Formula & Space group & System & Functional & Remark & Result \\
\hline
NiZnAl4 & I4/mcm & - & DFT-r2SCAN & - & density ρ 4.28 g cm⁻³; energy relative to competing phases 29 meV atom⁻¹; cohesive energy 3.66 eV atom⁻¹; Fermi-level density of states 0.30 per eV per atom \\
Cu3SeBr2 & Imm2 & (031) surface & DFT-r2SCAN & - & γ$_{surf}$ 0.18 J/m² \\
Bi$_{2}$La$_{4}$O$_{9}$ & P1 & - & DFT-HSE06 & - & average volume per atom 19.9 Å^3/atom \\
Ag2CdSiTe4 & I-4 & temperature: 300 & derived from AMSET without the carriers' screening of phonons (r²SCAN's bands fitted to HSE06's, with spin-orbit coupling), and from the phonons' Boltzmann equation (r²SCAN+rVV10) & - & figure of merit zT at 600 K and optimal hole doping, with κ$_{l}$ scaled from its 300 K value 1.38 \\
chromium monosilicide & P2$_{1}$3 & - & DFT-PBEsol & - & bulk elastic modulus 221 GPa \\
Pd$_{2}$CaGe$_{2}$ & I4/mmm & gap: HSE06 & Meep, on r²SCAN & - & mask-induced best-focus difference between two pitches 8.2 nm; image contrast of the mask's dense lines 95.5 % \\
AlSe & P63/mmc & - & r²SCAN+rVV10 & - & bulk elastic modulus 31 GPa \\
BaGeO3 & P63/mmc & element: Ba & harmonic phonons in HSE06 (as a correction to r²SCAN's) & - & lowest zone-center optical phonon frequency (HSE06, imaginary shown as negative) -43 cm^-1; maximum HSE06 phonon frequency at Γ (no NAC) 693 cm^-1; lowest phonon frequency at cell-doubling wavevectors (HSE06, negative if imaginary) -45 cm^-1; HSE06 imaginary soft-mode frequency (most negative value, 0 if none) -45 cm^-1; highest phonon wavenumber from the HSE06 hybrid functional 693 cm^-1 \\
Sb$_{3}$AsS$_{6}$ & Pmn2$_{1}$ & - & r²SCAN+rVV10 & - & average volume per atom 24.1 Å^3/atom \\
Zr$_{4}$SiC$_{2}$ & Cmcm & - & DFT-r2SCAN & - & bulk elastic modulus 168 GPa \\
InGd$_{3}$O$_{6}$ & R$\bar{3}$ & - & DFT-r2SCAN & - & thermal-conductivity-weighted median phonon mean free path at 300 K from r2SCAN BTE calculations 116.4 nm; four-phonon contribution to the total scattering rate of heat-carrying phonons at 300 K (BTE, r2SCAN) 2.8 %; r2SCAN gain in phonon thermal conductivity at 300 K with all elements monoisotopic 0.6 % \\
BaW2O6 & C2/m & - & r²SCANh & without LO-TO splitting & highest-frequency Γ mode without LO–TO splitting 784 cm^-1 \\
Zn$_{3}$AgY$_{4}$ & R$\bar{3}$m & - & r²SCAN+rVV10 & - & spectral bandwidth of optical hyperbolicity 0.00 eV; C* value in CIELAB colour space 2; lightness index L* 74; a* (redness/greenness) 1; CIE 1976 colour parameter b* 2; lowest plasma energy ħω_p over all polarisations 3.40 eV \\
WNb$_{2}$Ba$_{4}$O$_{12}$ & R$\bar{3}$m & - & DFT-r2SCAN & - & E$_{f}$ -3.09 eV atom⁻¹ \\
RbSrCO$_{3}$F & P$\bar{6}$m2 & - & rev-vdW-DF2 & - & E$_{f}$ -2.55 eV atom⁻¹ \\
AlMn$_{2}$Si$_{2}$ & C2/m & - & time-dependent r²SCAN & - & position of the main maximum of −Im(1/ε) in TD-DFT 20.0 eV \\
Sc$_{2}$SrSe$_{4}$ & Fd$\bar{3}$m & - & full matrix elements in PBEsol, on HSE06's bands & - & hole mobility μ$_{h}$ (full matrix elements) 3 cm2/V·s \\
CdGaSbTe & R3m & - & HSE06+D3 & - & calculated band gap E$_{g}$ 0.87 eV \\
Ca9In3O2 & P-3m1 & - & Meep, on r²SCAN & - & ER of the wire-grid polarizer (WGP) at 193 nm 8.0 dB; 193 nm transmittance as a wire-grid polarizer 22 % \\
antiperovskite Ca$_{3}$GeN & - & - & DFT-PBEsol & - & density ρ 3.20 g cm⁻³; energy relative to competing phases 5 meV atom⁻¹; Fermi-level density of states 0.86 per eV per atom \\
Zn$_{2}$CuSr$_{3}$ & Pnma & - & DFT-r2SCAN & - & density ρ 4.10 g cm⁻³; energy relative to competing phases 20 meV atom⁻¹; cohesive energy 2.18 eV atom⁻¹; Fermi-level density of states 0.57 per eV per atom \\
AlCoFeTi & F$\bar{4}$3m & - & DFT-r2SCAN & - & average volume per atom 11.9 Å^3/atom \\
Zr2AlN & P63/mmc & - & r²SCAN with the coupling to phonons & - & electronic specific heat coefficient γ calculated with r2SCAN 4.85 mJ/(mol K²) \\
TiNbAlC & P-3m1 & - & DFT-r2SCAN & - & density ρ 5.25 g cm⁻³; energy relative to competing phases 21 meV atom⁻¹; cohesive energy 6.28 eV atom⁻¹; Fermi-level density of states 0.26 per eV per atom \\